Q: What does r2SCAN-D4//ωB97X-D3(BJ) give for gaseous B(allyl)Me2 (name: (allyl)dimethylborane) (remark: not checked against measurements; the ion is at best metastable)?
A: The adiabatic electron affinity (AEA) is -0.50 eV and the VDE (anion) is 1.35 eV.

Task: estimate the r2SCAN-D4//ωB97X-D3(BJ) result for gaseous RuCl4⁺ (doublet, cation of: ruthenium tetrachloride).
Answer: electronic energy of the quartet relative to the doublet 0.18 eV

Q: What does PBEsol ΔSCF on r2SCAN+rVV10 geometries give for a C atom (in C2H5S; bonded to 3 H and C) of reacted EtSH (split into C2H5S (on In) and H (on O)) on bixbyite In2O3 exposing an adsorbate-free (111) plane (surface concentration Γ = 0.56 nm⁻²) (remark: its lab check passed, but had no case like this; other products may be lower)?
A: The C 1s XPS binding energy referred to the vacuum level of the surface before adsorption and calibrated to a single measured peak is 290.10 eV.

Task: estimate the ωB97M-V//ωB97X-D3(BJ) result for gaseous Se(SiH3)2 (name: bis(silyl)selenium) (remark: not checked against measurements).
Answer: vertical IP 9.12 eV and adiabatic ionization energy 8.75 eV

Q: What does transition-state theory with Eckart tunneling on ωB97M-V//ωB97X-D3(BJ) give for the addition reaction WO2Cl2 + SiH4 → W(SiH3O)(OH)Cl2 in the gas phase (remark: not checked against measurements; needs a change of spin, so may be far slower; may be far slower at low pressure; a path in another spin may be far faster; strong spin-orbit coupling is left out)?
A: The log10 of the high-pressure-limit rate constant (cm³ molecule⁻¹ s⁻¹) for the singlet pathway at 100 °C is -43.8, the log10 of the high-pressure-limit rate constant (cm³ molecule⁻¹ s⁻¹) for the singlet pathway at 200 °C is -37.5, the log10 of the high-pressure-limit rate constant (cm³ molecule⁻¹ s⁻¹) for the singlet pathway at 300 °C is -33.3 and the log10 of the high-pressure-limit rate constant (cm³ molecule⁻¹ s⁻¹) for the singlet pathway at 400 °C is -30.3.

Task: estimate the PBEsol (partly with r2SCAN force constants) + T-matrix and Boltzmann transport result for Zr on C's site in C (Fd-3m) (neutral) (remark: the same calculation in r2SCAN missed its lab check; from a small supercell, whose images affect the defect strongly).
Answer: critical defect concentration for a 10% drop in κ_L at 300 K 9.7e+17 cm^-3 and critical defect concentration for a 50% drop in κ_L at 300 K 1.5e+19 cm^-3

Q: What does ωB97M-V//ωB97X-D3(BJ) give for the gas-phase dissociation Ti(vinyl)(OMe)3⁺ → Ti(OMe)3⁺ + C2H3 (remark: not checked against measurements)?
A: The 0 K dissociation energy is 1.33 eV.

Q: What does transition-state theory on rev-vdW-DF2//r2SCAN+rVV10 (no better than guessing on published processes) give for the initial uptake of tricarbonyl(trimethylenemethane)ruthenium after the inhibitor pyridine (100 Pa; a layer with a one-molecule gap in each cell wherever it stays) on adsorbate-free TiN(100) paired with non-crystalline SiO2 bearing 4.1 OH per square nanometre (precursor pressure of 10 Pa) (remark: this method missed its lab check on sticking probabilities; first steps on ideal surfaces, not a film's selectivity; one patch of a glass that a learned potential made; the reference surface relaxed to a lower form; the slab has a lower form; this approach missed its lab check on selectivity; uptake on TiN(100) may be too low)?
A: The log₁₀ of the uptake-rate ratio of TiN(100) to SiO2 at 150 °C is -16.5.

Q: What does r²SCAN give for polar orthorhombic (Pca21) Hf0.5Zr0.5O2 with Al on 3.12% of the cation sites and Ta on 3.12% of the cation sites (zero stress, single Hf15Zr15AlTaO64 SQS, single domain, axis 1 ∥ long axis, axis 3 ∥ P (fluorite reference)) (remark: not checked against measurements)?
A: The piezoelectric tensor component e33 is -1.51 C/m², the piezoelectric tensor component e31 is -2.38 C/m², the piezoelectric tensor component e32 is -1.78 C/m², the piezoelectric tensor component e15 is -0.40 C/m² and the piezoelectric tensor component e24 is 0.72 C/m².

Q: What does r2SCAN+rVV10 give for the reaction P-O + HF → P-F + H-O of one molecule with one P-O bond in P-doped silica glass (PSG, atomic P/Si = 1/8, Si32P4O74 supercell) (initial state with the molecule next to a single representative bond, d(P–O) = 1.57 Å, ∠P–O–Si = 132°, attacked P bonded to 4 O, leaving O to 1 P + 1 Si) (remark: the glass is a bond-switching model)?
A: The distance between the attacked P and the leaving O is 1.55 Å, the P···F separation of the attacked centre and the guest molecule's F is 3.06 Å, the distance between the F of the molecule and the transferred H is 0.99 Å and the O···H distance (leaving atom to transferred atom) is 3.18 Å.

Task: estimate the rev-vdW-DF2 result for the tantalum disilicide(11-20) surface (P6422) (outer planes as cut: Si2/Ta2Si2/TaSi2/Si2 at depths of 0.0/0.1/1.3/2.4 Å) (remark: not checked against measurements).
Answer: electron work function 4.41 eV
As measured, TaSi2 (P6222) has a work function of 4.71 eV (298 K).

Task: estimate the HSE06 result for the Σ17 (530) boundary between NaCl-type MgO grains tilted symmetrically about [001] (remark: not checked against measurements; a lower structure may exist).
Answer: work of separation into two free surfaces 1.30 J/m²

Q: What does detailed balance with unit sticking on r2SCAN+rVV10//rev-vdW-DF2 give for atomic I adsorbed on Si/Ti-terminated C54-TiSi2(131) (axes a < b < c) (remark: the same calculation in rev-vdW-DF2 missed its lab check on binding energies)?
A: The log10 k_des(200 °C) in s⁻¹ is -20.1, the log10 k_des(300 °C) in s⁻¹ is -14.2 and the log10 k_des(400 °C) in s⁻¹ is -10.0.

Task: estimate the RPBE//rev-vdW-DF2 result for breakdown of Ni(CO)2 already adsorbed on nickel (111) into Ni(CO)* and CO* (remark: this method puts whole depositions too far uphill).
Answer: ΔE_r (each adsorbed species calculated separately) 0.01 eV

Q: What does rev-vdW-DF2//r2SCAN+rVV10 give for SiMe2Cl2 adsorbed on Si(100)-(2×1), with one H on each dimer atom (molecular adsorption, coverage 0.85 nm⁻²) (remark: not checked against measurements)?
A: The electronic adsorption energy ΔE_ads, exothermic negative is -0.32 eV.

Q: What does scalar-relativistic r2SCAN give for a two-atom system of uncharged Tc and Pd in free space (lowest-energy electronic solution found, interaction potential in units of the bare nucleus–nucleus Coulomb energy) (remark: not checked against measurements; r2SCAN's free Tc atom has a configuration that isn't the lowest in CCSD(T))?
A: The Coulomb screening factor for atoms 1.6 Å apart is 0.000541, the Coulomb screening factor for atoms 1.8 Å apart is 0.000106, the Coulomb screening factor for atoms 2 Å apart is -0.000113 and the Coulomb screening factor for atoms 2.2 Å apart is -0.000209.

Task: estimate the r²SCAN result for an O atom (bonded to 1 In and 2 Ga; 2.94 Å from the defect) at interstitial H (charge +1; as a hydroxyl; nearest metals Ga at 2.3 Å, In at 2.7 Å, In at 2.8 Å, Ga at 2.8 Å and In at 3.0 Å) in am-InGaZnO4 (remark: such values missed their lab check; a learned potential made the glass).
Answer: oxygen-17 quadrupolar coupling C_Q 5.78 MHz and electric field gradient asymmetry parameter 0.09

Q: What does transition-state theory on optB88-vdW//r2SCAN+rVV10 give for tetrakis(dimethylamido)hafnium adsorbed on a full inhibitor layer of butylphosphonic acid (bound by BuPO3H2 + OH* → PC4H10O3* + H2O; 3.4 per nm²), less one molecule per cell, on amorphous SiO2 with 4.1 OH per nm² (1.45 nm² cell) (remark: not checked against measurements; one patch of a glass that a learned potential made; the slab has a lower form; with estimated vibrations)?
A: The Arrhenius activation energy E_a,des for desorption of the intact molecule, T = 250 °C is 1.65 eV, the 150 °C rate constant for desorption as the intact molecule, as log10(k/s⁻¹) is 2.6, the 250 °C rate constant for desorption as the intact molecule, as log10(k/s⁻¹) is 6.4 and the 350 °C rate constant for desorption as the intact molecule, as log10(k/s⁻¹) is 8.9.

Q: What does BEEF-vdW on rescaled rev-vdW-DF2 geometries give for P in place of one Si atom 1.9 Å below the Si-terminated NbSi2(10-12) surface (remark: the same calculation in rev-vdW-DF2 missed its lab check on pure metals)?
A: The ΔE_sub (P from PH3(g) − 3/2 H2(g), Si to Si(s)) is -0.53 eV and the seg. energy (ref. like site at depth 4.1 Å, negative favors this site) is -0.19 eV.

Task: estimate the HSE06 result for the Cl_As defect in zinc-blende gallium(III) arsenide (charge +1, spin 1/2, about C3v symmetry, nucleus: As with 4 Ga at 2.44 to 2.46 Å, 2.46 Å from the atom with the most spin, mean of 3 alike) (remark: this charge is never the stable one).
Answer: ⁷⁵As nuclear quadrupole coupling constant -10.9 MHz, asymmetry parameter η 0.04, net unpaired spin inside the atomic Voronoi polyhedron 0.058 electrons, s-orbital spin population in the atom's PAW sphere 0.006 electrons, p contribution to the site's PAW-sphere spin magnetisation 0.019 electrons and d-orbital spin population in the atom's PAW sphere 0.003 electrons

Task: estimate the r2SCAN+rVV10 result for Mg and Si co-doped wurtzite AlN (8.33% and 8.33% of cation sites, respectively) (zero external stress, random alloy modelled by one Al40Mg4Si4N48 SQS) (remark: this method missed its lab check).
Answer: thickness-mode electromechanical coupling coefficient kt² 6.9 %

Q: What does r²SCAN give for an extra Si atom in amorphous Ti37Al27C36 (relaxed from the largest voids, mean over sites) (remark: a learned potential made the glass)?
A: The Si magmom at the transition state of the easiest hop is 0.0 μB and the distance between Si and the closest neighboring atom at the saddle point of the lowest-barrier jump is 2.31 Å.

Q: What does PBEsol ΔSCF on r2SCAN geometries give for the (V_O + V_O) complex in corundum (aluminum oxide) (charge 0, atom: O with 4 Al at 1.85 to 1.99 Å, 2.5 Å from the defect) (remark: such values missed their lab check)?
A: The binding-energy shift of the O 1s photoemission peak from its position in the defect-free material is -0.17 eV.

Q: What does ωB97M(2)//PBE0-D3(BJ) give for the gas-phase reaction W2O4Cl4 → 2 WO2Cl2 (remark: not checked against measurements)?
A: The Δ_dissH(298 K) is 48.8 kJ/mol.